Simulation summary

compound	system	method	final number of hafnium vacancies (V_Hf)	final number of oxygen vacancies (V_O)	number of surviving interstitials, off-site atoms and antisites	N_repl (same-species replacements)	distance between the initial and final positions of the primary knock-on atom (PKA) [Å]
HfO2	O PKA, monoclinic baddeleyite structure, axes a < b < c, β = 99°, bonded to 3 Hf, 192-atom cell at 0 K, kicked about 3° off [-100], 59° from pointing at a bonded neighbour, on a line that passes 1.0 Å from the Hf atom 3.4 Å ahead, one trajectory after a recoil of 42.8 eV	r2SCAN molecular dynamics	0.00	1	2	2	2.1